Calculated properties

reaction Ir(C2H4)2(acac)(g) + 9/2 CH3OH(g) → Ir(s) + Hacac(g) + 9/2 HCHO(g) + 4 CH4(g), Hacac: acetylacetone (enol), acac: acetylacetonate
functional: optB88-vdW//rev-vdW-DF2
remark: this method missed its lab check, putting depositions too far uphill
electronic reaction energy: -0.01 eV
reaction free energy with each gas at 1 bar (200 °C): -3.28 eV
reaction free energy with each gas at 1 bar (300 °C): -3.83 eV
reaction free energy with each gas at 1 bar (400 °C): -4.38 eV

reaction Co(CH2CHCH2)(CO)3(g) + 2 SiH3N(CH3)2(g) → CoSi2(s) + 5/2 C2H2(g) + 2 HCN(g) + 3 CO(g) + 8 H2(g)
functional: optB88-vdW//rev-vdW-DF2
remark: this method missed its lab check, putting depositions too far uphill
electronic reaction energy: 11.80 eV
reaction free energy with each gas at 1 bar (200 °C): 2.28 eV
reaction free energy with each gas at 1 bar (300 °C): 0.65 eV
reaction free energy with each gas at 1 bar (400 °C): -1.01 eV

reaction Ni(Me-amd)2(g) + 2 SiH(CH3)3(g) → Ni(s) + 2 [CH3][N]1[SiH]2[N]([CH3])[C]12[CH3](g) + 3 C2H6(g), Me-amd: N,N'-dimethylacetamidinate
functional: optB88-vdW//rev-vdW-DF2
remark: this method missed its lab check, putting depositions too far uphill
electronic reaction energy: 1.21 eV
reaction free energy with each gas at 1 bar (200 °C): -0.06 eV
reaction free energy with each gas at 1 bar (300 °C): -0.33 eV
reaction free energy with each gas at 1 bar (400 °C): -0.59 eV

reaction Cu(hfac)2(g) + 16 O3(g) + 5 H2(g) → Cu(s) + 10 CO2(g) + 16 O2(g) + 12 HF(g), hfac: hexafluoroacetylacetonate
functional: rev-vdW-DF2
remark: this method missed its lab check, putting depositions too far uphill
electronic reaction energy: -60.52 eV
reaction free energy with each gas at 1 bar (200 °C): -71.47 eV
reaction free energy with each gas at 1 bar (300 °C): -73.88 eV
reaction free energy with each gas at 1 bar (400 °C): -76.26 eV

the reaction Ni(CH2CHCH2)2(g) + 4 SiH2I2(g) → NiSi2(s) + 2 SiI4(g) + 2 CH3CHCH2(g) + 3 H2(g)
functional: r2SCAN+rVV10//rev-vdW-DF2
remark: this method missed its lab check, putting depositions too far uphill
electronic reaction energy: -3.06 eV
reaction free energy with each gas at 1 bar (200 °C): -3.84 eV
reaction free energy with each gas at 1 bar (300 °C): -4.02 eV
reaction free energy with each gas at 1 bar (400 °C): -4.20 eV

the reaction 5 TiCl4(g) + 3 SiCl4(g) + 16 H2(g) → Ti5Si3(s) + 32 HCl(g)
functional: optB88-vdW//rev-vdW-DF2
remark: this method missed its lab check, putting depositions too far uphill
electronic reaction energy: 28.80 eV
reaction free energy with each gas at 1 bar (200 °C): 22.99 eV
reaction free energy with each gas at 1 bar (300 °C): 21.75 eV
reaction free energy with each gas at 1 bar (400 °C): 20.54 eV

reaction Pt(CH3)3Cp(g) + 2 CH3CH2OH(g) → Pt(s) + CpH(g) + 2 CH3CHO(g) + 3 CH4(g)
functional: rev-vdW-DF2
remark: this method missed its lab check, putting depositions too far uphill
electronic reaction energy: -1.58 eV
reaction free energy with each gas at 1 bar (200 °C): -3.78 eV
reaction free energy with each gas at 1 bar (300 °C): -4.17 eV
reaction free energy with each gas at 1 bar (400 °C): -4.55 eV

reaction TiF4(g) + 7/2 SiCl4(g) + 15/2 H2(g) → TiSi2(s) + SiHF3(g) + 1/2 SiF2(g) + 14 HCl(g)
functional: optB88-vdW//rev-vdW-DF2
remark: this method missed its lab check, putting depositions too far uphill
electronic reaction energy: 11.03 eV
reaction free energy with each gas at 1 bar (200 °C): 8.20 eV
reaction free energy with each gas at 1 bar (300 °C): 7.61 eV
reaction free energy with each gas at 1 bar (400 °C): 7.01 eV

the reaction Co(Me-amd)2(g) + 7/4 BH3(g) → Co(s) + 7/4 BH2N(C(CH3)(NCH3))(CH3)(g) + 1/4 N2(g) + CH4(g), Me-amd: N,N'-dimethylacetamidinate
functional: RPBE//rev-vdW-DF2
remark: this method missed its lab check, putting depositions too far uphill
electronic reaction energy: -4.76 eV
reaction free energy with each gas at 1 bar (200 °C): -4.56 eV
reaction free energy with each gas at 1 bar (300 °C): -4.55 eV
reaction free energy with each gas at 1 bar (400 °C): -4.54 eV